{"compound": "cobalt zinc oxide (CoZnO2)", "space_group": "P-6m2", "method": "MACE-MPA-0 (machine-learned potential)", "remark": "without LO-TO splitting", "maximum zone-center phonon frequency (no LO-TO splitting) [cm⁻¹]": 401}
{"compound": "MgSiNSb", "space_group": "P3m1", "system": "-2% uniaxial strain along [0001]", "method": "GGA-PBEsol", "strain energy [meV atom⁻¹]": 2.852, "uniaxial stress σ (positive in tension) [GPa]": -2.369}
{"compound": "barium zirconium ruthenium oxide (Ba2ZrRuO6)", "space_group": "Fm-3m", "system": "at 1.5 GPa", "method": "MACE-MPA-0 (machine-learned potential)", "volume per atom [Å^3/atom]": 14.2}
{"compound": "tetragonal WSi2", "system": "-2.25% biaxial strain in the (100) plane, other dimensions held", "method": "GGA-PBE", "mean nearest-neighbour distance [Å]": 2.563, "minimum first-shell distance around W [Å]": 2.570, "distance from W to its farthest first-shell neighbor [Å]": 2.597}
{"compound": "lanthanum indium aluminum antimonide (La2InAl2Sb)", "space_group": "Imm2", "method": "GGA-PBE", "wavenumber of the lowest-lying optical phonon at the Brillouin zone centre (negative if imaginary) [cm⁻¹]": -48.83}
{"compound": "B2NP", "space_group": "R3m", "method": "LAK", "calculated minimum vertical band gap [eV]": 1.776}
{"compound": "barium lanthanum tantalum oxide (Ba2LaTaO6)", "space_group": "C2/m", "system": "+1% biaxial strain in the (001) plane", "method": "GGA-PBEsol", "lattice parameter a [Å]": 10.59, "length of lattice vector b [Å]": 6.123, "c [Å]": 6.131, "ρ_calc [g/cm³]": 7.103, "mean nearest-neighbour distance [Å]": 2.177, "minimum first-shell distance around Ta [Å]": 2.005}
{"compound": "sodium tantalum oxide (Na2TaO3)", "space_group": "C2/m", "method": "HSEsol", "calculated minimum vertical band gap [eV]": 2.015}